Calculated properties

Calculations on CuMo5 (Cmmm) (on the lattice of TiMo5) with PET-OMat-S (machine-learned potential) yield a lowest q = 0 optical phonon frequency ν_opt (minus sign if imaginary) of 96.96 1/cm. Calculations on SrCo2Si2 (I4/mmm, No. 139) (in the unit cell of SrCo2Ge2) with SevenNet-l3i5 (machine-learned potential) yield a lowest q = 0 optical phonon frequency ν_opt (minus sign if imaginary) of 112.0 1/cm. Calculations on GeSbTe3 (R3m) with rVV10 yield a lowest q = 0 optical phonon frequency ν_opt (minus sign if imaginary) of 37.83 1/cm. With PET-OMAD-S (machine-learned potential), we obtain for Ni2Ga2Al (P-3m1, No. 164) (+1% equibiaxial strain in (0001), other strain components zero) a lowest q = 0 optical phonon frequency ν_opt (minus sign if imaginary) of 134.3 1/cm. Calculations on LaTe2 (C2/m, No. 12) (+0.75% [100] uniaxial strain) with DFT-r2SCAN yield a lowest q = 0 optical phonon frequency ν_opt (minus sign if imaginary) of 42.17 1/cm. With DFT-r2SCAN, we obtain for AgGa2AsTe2 (I-4m2, No. 119) a lowest q = 0 optical phonon frequency ν_opt (minus sign if imaginary) of 24.66 1/cm, a directionally averaged lattice thermal conductivity κL at 300 K of 2.856 W m-1 K-1, a lattice thermal conductivity perpendicular to the c axis at 300 K of 3.494 W m-1 K-1 and a mean phonon thermal conductivity κph at 300 K, excluding phonon-isotope scattering of 2.887 W m-1 K-1. Calculations on ScGa2 (Cmcm) with DFT-HSE06 yield a lowest q = 0 optical phonon frequency ν_opt (minus sign if imaginary) of 41.55 1/cm. Calculations on CrRh4 (I4/m, No. 87) (+0.5% [100] uniaxial strain) with SevenNet-0 (machine-learned potential) yield a lowest q = 0 optical phonon frequency ν_opt (minus sign if imaginary) of 106.6 1/cm. With DFT-PBEsol, we obtain for Sr2Ir3Ag (R-3m, No. 166) a lowest q = 0 optical phonon frequency ν_opt (minus sign if imaginary) of 63.81 1/cm. Calculations on Ba2HgCu (R3m) with AM05 yield a lowest q = 0 optical phonon frequency ν_opt (minus sign if imaginary) of 55.87 1/cm. Calculations on SrRh2Zn (R-3m, No. 166) with vdW-DF-cx yield a lowest q = 0 optical phonon frequency ν_opt (minus sign if imaginary) of 66.55 1/cm. Calculations on In2Ga4N3Sb3 (P3m1, No. 156) with DFT-r2SCAN yield a lowest q = 0 optical phonon frequency ν_opt (minus sign if imaginary) of 27.02 1/cm. With MACE-MPA-0 (machine-learned potential), we obtain for LaIrPt (Imma, No. 74) a lowest q = 0 optical phonon frequency ν_opt (minus sign if imaginary) of 65.92 1/cm. Calculations on SrAgAsO4 (Cmcm) with r2SCAN+D3(BJ) yield a lowest q = 0 optical phonon frequency ν_opt (minus sign if imaginary) of 30.96 1/cm, a one-third of the trace of the high-frequency dielectric tensor of 3.421 and an orientationally averaged refractive index in the long-wavelength limit of 1.849. Calculations on Ti2Ru (P-3m1, No. 164) with DFT-PBEsol yield a lowest q = 0 optical phonon frequency ν_opt (minus sign if imaginary) of 160.4 1/cm. With DFT-r2SCAN, we obtain for ordered Mg0.4Cd0.2Zn0.4Se (I-4m2, No. 119) a lowest q = 0 optical phonon frequency ν_opt (minus sign if imaginary) of 38.71 1/cm, a one-third of the trace of the high-frequency dielectric tensor of 5.428 and an orientationally averaged refractive index in the long-wavelength limit of 2.330.